DFT results

Crystal, Case, Method, Remark, Work function after adsorption [eV]
Ru(0001) with a quarter monolayer of atomic oxygen adsorbed at hcp hollows in a (2×2) arrangement, "reacted RuO4 (split into O2Ru (on Ru) and 2 × O (on Ru)), surface coverage 0.99 nm⁻²", r²SCAN on r²SCAN+rVV10 geometries, other products may be lower, 5.76
Mo(110) slab with a p(2×1) array of O adatoms in threefold-coordinated hollows (½ monolayer), "intact adsorbed MoCl5, surface coverage 0.89 nm⁻²", r²SCAN on r²SCAN+rVV10 geometries, "partly dissociated, with a bond stretched by over 18%; at best metastable, as a reacted form is lower", 5.50
Ir(111)-(2×2) with 0.25 ML of O in fcc sites, "reacted PH3 (split into HP (on Ir and O), OH (with O from the slab, with no bond to the surface) and H (on Ir)), surface coverage 0.98 nm⁻²", r²SCAN on r²SCAN+rVV10 geometries, other products may be lower, 5.42